Task: estimate the r²SCAN+rVV10 result for the reaction H2S(g) → SH* + H* (dissociative adsorption; SH goes to the Ga atom and H to the As atom) at the two atoms of one dimer (bare Ga and bare As) on bare GaAs (001) face with the α variant of the centered 4×4 reconstruction (the block's central dimer, A_cell = 1.28 nm²) (remark: this method missed its lab check on barriers).
Answer: E_a (relative to the adsorbed state) 0.74 eV, ΔE‡ measured from the infinitely separated reactants 0.07 eV and reverse activation energy 0.84 eV

Task: estimate the PBEsol ΔSCF on r²SCAN+rVV10 geometries result for a C atom (bonded to 3 H and N; one of 2 alike) of intact adsorbed HNMe2 on bare monoclinic HfO2(001) (coverage 0.95 per nm²) (remark: its lab check passed, but had no case like this; the surface is metastable, as it has a lower form).
Answer: C 1s BE (vs. E_vac of the adsorbate-free surface, one-point calibration to experiment) 291.47 eV

Task: estimate the r²SCAN ΔSCF on r²SCAN+rVV10 geometries result for a C atom (in C13H17O4Zr; bonded to 3 H and O) of the adsorbed product of the step O-Zr(MeCp)2(OMe)* + O3 → O-Zr(MeCp)(OMe)(MeCpO3)* (earlier: Zr(MeCp)2Me(OMe) binds at O-H and loses Me as CH4) on (101) face of alpha-cristobalite SiO2 carrying 4.9 hydroxyls per square nanometre as single silanols (surface coverage 0.61 nm⁻²) (remark: not checked against measurements; the product may have lower forms).
Answer: core-level C 1s binding-energy shift (relative to C bonded to 3 H and O in gaseous Zr(MeCp)2Me(OMe)) 0.66 eV, initial-state part of the C 1s shift (relative to C bonded to 3 H and O in gaseous Zr(MeCp)2Me(OMe)) 1.25 eV and final-state (screening) part of the C 1s shift (relative to C bonded to 3 H and O in gaseous Zr(MeCp)2Me(OMe)) -0.59 eV

Task: estimate the HSE06 ΔSCF on r²SCAN+rVV10 geometries result for a C atom (bonded to H, O and 2 C) of intact adsorbed AlMe2(OiPr) on bare monoclinic ZrO2(-111) (coverage 0.75 per nm²) (remark: not checked against measurements).
Answer: carbon 1s core-electron binding energy shift (ΔCEBE) relative to C bonded to H, O and 2 C in gaseous (CH3)2AlOCH(CH3)2 -0.30 eV

Task: estimate the optB88-vdW//rev-vdW-DF2 result for the reaction Rh(EtCp)(cod)* → Rh(EtCp)* + cod* on Rh(111) precovered with 5.7 NH per nm² (1.57 nm² cell, cod: 1,5-cyclooctadiene) (remark: the same calculation in rev-vdW-DF2 missed its lab check on clean surfaces' barriers; the barrier may be too high, as the path starts above the reactants' lowest state; DFT didn't follow the whole path; it binds differently on the clean surface; the clean surface's value is doubtful).
Answer: ΔΔE_TS (covered − clean, each vs. gas phase) 1.45 eV

Q: What does RPBE at r²SCAN's lattice give for Al replacing Sc in bixbyite Sc2O3 (net charge -1, near-S6 geometry, strictly C1)?
A: The average distance between the defect Al atom and 5 neighboring O atoms is 1.964 angstrom.

Task: estimate the r²SCAN+rVV10 result for layered hexagonal (held flat) AlN with Mg on 12.5% of the cation sites and Zr on 12.5% of the cation sites, with the dopants confined to every second basal plane (fully relaxed Al36Mg6Zr6N48 supercell) (remark: not checked against measurements).
Answer: a-axis lattice parameter 3.388 angstrom and c-axis lattice parameter 4.273 angstrom

Q: What does DFT (PBEsol) give for F diffusion along the Σ11 (113)[1-10] symmetric tilt grain boundary in bcc W (remark: the same calculation in r2SCAN missed its lab check)?
A: The relative energy of substitutional F, referenced to the most stable F state there is 0.88 eV and the energy difference between interstitial F and the most stable state of F there is 0.00 eV.

Task: estimate the DFT (r2SCAN) result for S at the Σ5(001) twist GB in fcc Ir (solute coverage of 1.35 nm⁻²) (remark: this method missed its lab check).
Answer: E_seg at the most stable site (reference: most stable site in bulk Ir, negative = bound) -1.75 eV

Q: What does collision-limit rate theory on CCSD(T)//ωB97X-D3(BJ) give for the protonolysis reaction Ti(CH3)Cl3(g) + HCOOH(g) → Ti(HCOO)(CH3)Cl2(g) + HCl(g) (remark: the same calculation in ωB97M-V missed its lab check on rates; no saddle was found, and the real rate may be far lower; a second search found a slower path, over a saddle)?
A: The log10 of an upper bound on the high-pressure-limit rate coefficient in cm³ molecule⁻¹ s⁻¹ at 100 °C is -11.7, the log10 of an upper bound on the high-pressure-limit rate coefficient in cm³ molecule⁻¹ s⁻¹ at 200 °C is -11.4, the log10 of an upper bound on the high-pressure-limit rate coefficient in cm³ molecule⁻¹ s⁻¹ at 300 °C is -11.1 and the log10 of an upper bound on the high-pressure-limit rate coefficient in cm³ molecule⁻¹ s⁻¹ at 400 °C is -11.0.

Q: What does DFT (r2SCAN) give for a complex of F replacing O and the Ga vacancy in beta-Ga2O3 (Ga site with 4 O neighbours at a mean 1.84 Å and O site with 3 Ga neighbours at a mean 1.91 Å, magnetic moment 3 μ_B at q = +1 and 2 μ_B at q = 0, metastable configuration at q = 0) (remark: the spin is unsure; the host also self-traps holes; such energies were too low in their lab check)?
A: The vertical optical transition energy for hole ionization at q = +1 is 1.28 eV.

Task: estimate the transition-state theory with Eckart tunneling on ωB97M-V//ωB97X-D3(BJ) result for the protolysis reaction Ga(CH3)3(g) + HN(CH3)2(g) → Ga(N(CH3)2)(CH3)2(g) + CH4(g) (remark: this method missed its lab check on rates).
Answer: log10 k at 100 °C (high-pressure limit, k in cm³ molecule⁻¹ s⁻¹) -22.3, log10 k at 200 °C (high-pressure limit, k in cm³ molecule⁻¹ s⁻¹) -20.8, log10 k at 300 °C (high-pressure limit, k in cm³ molecule⁻¹ s⁻¹) -19.7 and log10 k at 400 °C (high-pressure limit, k in cm³ molecule⁻¹ s⁻¹) -18.9

Task: estimate the PBEsol on HSE06 geometries result for a complex of Be at a substitutional site and O at a substitutional site in C [Fd-3m, cubic] (charge -1, spin 1/2, about Cs symmetry, nucleus: C with 4 C at 1.48 to 1.55 Å, 1.48 Å from the atom with the most spin, mean of 2 alike).
Answer: isotropic ¹³C hyperfine coupling constant -20.8 MHz, b(¹³C) (where A∥ = a + 2b) 1.19 MHz and N↑ − N↓ in the atom's Voronoi cell 0.005 electrons

Task: estimate the hybrid DFT (HSE06) result for an O vacancy with added H near the interface of Si4O5N2 on Si(001) (4.7 Å into the amorphous Si4O5N2 from interface 1) (remark: one site in one model; the passivant doesn't stay bonded at the defect; the defect moves or rebonds away from this site; its rebonding leaves an atom further out short of a bond; its depth differs with its charge; this method missed its lab check).
Answer: Fermi contact coupling of 29Si at the atom carrying the most spin, charge state +2 -1056.4 MHz

Task: estimate the HSE06 at r²SCAN's lattice result for N on O's site next to Y on Zr's site in HfZrO4 [Pc] (polar orthorhombic phase, Hf and Zr in alternate (001) planes, charge +3, at a 3-fold site of O, C1 symmetry).
Answer: average distance between the defect N atom and 2 neighboring O atoms 1.330 angstrom

Q: What does HSE06 ΔSCF on r²SCAN+rVV10 geometries give for a surface O atom (bonded to 2 Al, and to B of the adsorbate; 0.3 Å above the adsorbate-free surface's top heavy atom) beside the adsorbed product of the step BCl3 → BCl2* + Cl* on bare α-Al2O3(0001) (coverage 0.73 per nm²) (remark: its lab check passed, but had no case like this; the product may have lower forms)?
A: The O 1s BE (vs. E_vac of the adsorbate-free surface, one-point calibration to experiment) is 538.56 eV and the binding energy offset of the oxygen 1s photoemission peak from the substrate's own peak is 3.32 eV.

Task: estimate the LAK on r²SCAN geometries result for anatase TiO2 (I41/amd) doped with H on 0.781% of the O sites (4.6×10²⁰ cm⁻³) (neutral dopants in a periodic supercell, undoped r2SCAN lattice parameters, without SOC) (remark: the same calculation in HSE06 missed its lab check).
Answer: c-axis optical effective mass of the undoped host at the same electron density in the rigid-band approximation 5.13 mₑ and rigid-band optical mass m*_opt perpendicular to c of the undoped crystal at matched electron density 0.563 mₑ

Q: What does DFT (r2SCAN) give for an extra F atom in amorphous W2C (in one cell, at the most stable site, with nearby atoms W 2.21, W 2.25, W 2.39, C 2.50, W 2.62, W 2.79 Å away) (remark: a most stable site has a host atom moved to another place, and a lower one may have been missed; a learned potential made the glass)?
A: The lowest of the three normal-mode frequencies of fluorine in a rigid host is 177 1/cm, the partial-Hessian vibrational frequency (only the F atom displaced, middle of three modes) is 296 1/cm and the F vibrational frequency (frozen host, highest of three modes) is 341 1/cm.

Task: estimate the RPBE//rev-vdW-DF2 result for the reaction AlH3(N(CH3)3)* → AlH3* + N(CH3)3* on Al/Sc-terminated Al3Sc(111) precovered with 2.5 (MeCp) per nm² (surface cell area 2.03 nm²) (remark: the surface itself rearranges; the layer rearranges into a higher form than its reference, and a lower one may exist; may include a further rebuilding of the surface).
Answer: apparent activation energy relative to the gas-phase reactant 0.89 eV

Q: What does DFT (r2SCAN) give for an In atom (bonded to 5 O; 3.23 Å from the defect) at interstitial H (charge -1; as H on metal; nearest metals Zn at 1.7 Å, Zn at 1.7 Å, In at 3.2 Å, In at 3.2 Å and Zn at 3.5 Å) in amorphous InGaZnO_x (In/Ga/Zn molar ratio 2/1/2) (remark: not checked against measurements; a learned potential made the glass; usually not the lowest form at this charge; without the cell's charged background, about 0.2 eV higher per unit of positive charge; with the core hole its sign may differ)?
A: The initial-state ΔBE(In 1s) vs. the In mean in the defect-free film is 0.21 eV and the change in the atom's initial-state In 1s binding energy on introducing the defect is 0.11 eV.

Q: What does DFT (r2SCAN) give for As on Si's site at the perfect screw dislocation in Si [Fd-3m] (Burgers vector 1/2⟨110⟩, line along ⟨110⟩, core structure: glide set, reconstructed with a double period, one defect per 15.4 Å of line) (remark: not checked against measurements)?
A: The charge transition level ε(+1/0) at the dislocation core, relative to the bulk VBM is 0.42 eV.

Task: estimate the LDA + Kubo-Greenwood on PBEsol geometries result for a-Ti45Si30N25 (melt-and-quench structure, atoms held fixed) (remark: the same calculation in r2SCAN missed its lab check on glasses; quenched so fast that a real film may be bonded otherwise; a learned potential made the glass).
Answer: resistivity at 0 K 210 μΩ·cm

Task: estimate the RPBE//rev-vdW-DF2 result for SiFI3(ads) → SiFI2(ads) + I(ads) on clean Si-terminated ZrSi2(021), axes c < a < b (remark: the saddle is mainly another motion than the bond's breaking; the reactant is unbound in this method, so this means little).
Answer: E_TS − E_IS, with the adsorbed reactant as initial state 0.14 eV

Task: estimate the DFT (r2SCAN) result for Co-site Ru at the commensurate B20 CoSi(001)/TiN(111) heterointerface, Ti-terminated on the TiN side (1 solute per 1.15 nm², 6:15 surface unit cell match, twist angle 0°, TiN strain 1.5% and -2.4%) (remark: not checked against measurements; an idealized interface, with no sites tried inside the TiN; r2SCAN probably overstates its magnetism; the host has moments that may be an artifact; the interface was relaxed in a higher electronic state; the conductor would break within itself first).
Answer: free-surface segregation energy E_seg^FS (solute on the TiN fracture surface, referenced to a substitutional site in bulk CoSi, negative if bound) 1.45 eV